Simulation summary

r²SCAN+rVV10 shifted to the HSE06 gap predicts that the calcium tin selenide Ca2SnSe4 (space group Cmmm) has a refractive index along the a axis at 589 nm of 2.61, a refractive index at 589 nm for light polarized along b of 2.64 and an index of refraction for c-polarized light (589 nm) of 2.81.

r²SCAN+rVV10 shifted to the HSE06 gap gives C12H4N2S2 (space group P-1) a refractive index n at 31° from [100] (λ = 589 nm) of 1.64, a refractive index (589 nm, 10° from c) of 2.49 and a refractive index at 589 nm in a direction 30° from the b axis of 2.98.

r²SCAN shifted to the HSE06 gap predicts that FrTl5F6 (space group C2/m) has a refractive index (589 nm, 44° from c) of 1.97, a refractive index n at 27° from [100] (λ = 589 nm) of 1.99 and a refractive index at 589 nm for light polarized along b of 2.00.

r²SCAN+rVV10 shifted to the HSE06 gap predicts that the barium thorium cadmium antimonide Ba2ThCd2Sb4 (space group C2/m) has a refractive index (589 nm, 33° from c) of 3.86, a refractive index n at 53° from [100] (λ = 589 nm) of 4.22 and a refractive index at 589 nm for light polarized along b of 4.84.

r²SCAN+rVV10 shifted to the HSE06 gap gives the potassium promethium dysprosium selenide K3Pm2DySe6 (space group C2/m) a RI (λ = 589 nm, ⊥ ab plane) of 2.32, a refractive index at 589 nm for light polarized along b of 2.51 and a refractive index along the a axis at 589 nm of 2.51.

r²SCAN+rVV10 shifted to the HSE06 gap predicts that Fr2SnAt2Cl2 (space group I4/mmm) has an index of refraction at 589 nm for light polarized perpendicular to the c-axis of 2.62 and an index of refraction for c-polarized light (589 nm) of 2.45.

r²SCAN shifted to the HSE06 gap predicts that LaBeTiN3 (space group P21/m) has a refractive index n at 26° from [100] (λ = 589 nm) of 3.11, a refractive index (589 nm, 43° from c) of 3.38 and a refractive index at 589 nm for light polarized along b of 3.56.

r²SCAN shifted to the HSE06 gap gives Sr4Ti3IrO12 (space group P4/m) an index of refraction at 589 nm for light polarized perpendicular to the c-axis of 3.92 and an index of refraction for c-polarized light (589 nm) of 2.46.

r²SCAN shifted to the HSE06 gap predicts that the Cs-Cd-Sn compound Cs2CdSn (space group Cmcm) has a refractive index along the a axis at 589 nm of 2.76, a refractive index at 589 nm for light polarized along b of 4.24 and an index of refraction for c-polarized light (589 nm) of 3.91.

r²SCAN+U shifted to the HSE06 gap predicts that the cesium cerium iron oxide Cs2CeFe2O6 (space group R-3m) has an index of refraction at 589 nm for light polarized perpendicular to the c-axis of 2.14 and an index of refraction for c-polarized light (589 nm) of 1.89.

r²SCAN+rVV10 shifted to the HSE06 gap gives Tl2ReOCl5 (space group I4mm) an index of refraction at 589 nm for light polarized perpendicular to the c-axis of 2.12 and an index of refraction for c-polarized light (589 nm) of 2.21.

r²SCAN+rVV10 shifted to the HSE06 gap gives the rubidium cerium copper selenide RbCeCuSe3 (space group Cmcm) a refractive index along the a axis at 589 nm of 3.47, a refractive index at 589 nm for light polarized along b of 2.67 and an index of refraction for c-polarized light (589 nm) of 3.69.